We ran r²SCAN+rVV10 on MgB2(0001)/SrO(100) and found that its shortest nearest-neighbor distance across the interface is 1.36 Å and its dipole potential step across the interface is 3.41 eV.

When CaO(100)/B(11-20) is calculated with r²SCAN+rVV10, the work of separation per unit area is 1.52 J m-2, the shortest nearest-neighbor distance across the interface is 1.36 Å and the dipole potential step across the interface is -2.54 eV.